Task: estimate the DFT (r2SCAN) result for the (110) surface of Heusler MgNi2In [Fm-3m, No. 225] (outermost layer MgNi2In, subsurface MgNi2In).
Answer: E_vac − EF 4.30 eV

Task: estimate the DFT (r2SCAN) result for the (111) surface of spinel FeRh2S4 (outermost layer Fe, subsurface 3 S).
Answer: E_vac − EF 6.01 eV

Task: estimate the DFT (r2SCAN) result for the (110) surface of clathrate-I Ba4Au3Si20 (outermost layer BaAu, subsurface Si).
Answer: E_vac − EF 3.62 eV

Task: estimate the DFT (r2SCAN) result for the (001) surface of Zr8ON2 [C2/m, No. 12] (outermost layer half a plane of O, subsurface Zr4N).
Answer: E_vac − EF 3.78 eV

Task: estimate the DFT (r2SCAN) result for the (001) surface of LaIrGe [I41md, No. 109] (outermost layer Ir, subsurface Ge).
Answer: E_vac − EF 4.71 eV

Task: estimate the DFT (r2SCAN) result for the (001) surface of AuSn4 [I41/a, No. 88] (outermost layer Au, subsurface 2 Sn).
Answer: E_vac − EF 4.24 eV

Task: estimate the DFT (r2SCAN) result for the (101) surface of PdPtAgZn [P4mm, No. 99] (outermost layer half a plane of Pd, subsurface Ag).
Answer: E_vac − EF 4.67 eV

Q: What does DFT (r2SCAN) give for the (101) surface of MnAu4 [I4/m, No. 87] (outermost layer Au, subsurface Au and Mn)?
A: The E_vac − EF is 4.82 eV.

Task: estimate the DFT (r2SCAN) result for the (10-1) surface of Ba8RhPtAu2 [P2/m, No. 10] (outermost layer 2 Ba, subsurface 2 Ba and RhPtAu2).
Answer: E_vac − EF 2.43 eV

Task: estimate the DFT (r2SCAN) result for the (010) surface of HfZr5N5 [C2/m, No. 12] (outermost layer HfZr5N5, subsurface HfZr5N5).
Answer: E_vac − EF 2.62 eV

Q: What does DFT (r2SCAN) give for the (011) surface of Sr4Cu3Mn2O4S4 [Ibam] (ending in S over Sr and Cu2O2)?
A: The E_vac − EF is 3.49 eV.

Task: estimate the DFT (r2SCAN) result for the (111) surface of Sc2Ni [Fd-3m] (ending in 3 Sc over Ni).
Answer: E_vac − EF 3.05 eV

Task: estimate the DFT (r2SCAN) result for the (0001) surface of Y2Co7 [R-3m, No. 166] (outermost layer half a plane of Co, subsurface Y).
Answer: E_vac − EF 2.79 eV

Task: estimate the DFT (r2SCAN) result for the (100) surface of TiRh4Ga3 [P4/mmm, No. 123] (outermost layer Rh2Ga2, subsurface TiRh2Ga).
Answer: E_vac − EF 4.90 eV

Q: What does DFT (r2SCAN) give for the (11-1) surface of CaVO3 [C2/m] (ending in O over V and O)?
A: The E_vac − EF is 6.06 eV.

Task: estimate the DFT (r2SCAN) result for the (111) surface of rock-salt TiN [Fm-3m] (ending in half a plane of Ti over N).
Answer: E_vac − EF 3.74 eV
In the lab, TiN (Fm-3m) shows a work function of 3.75 eV.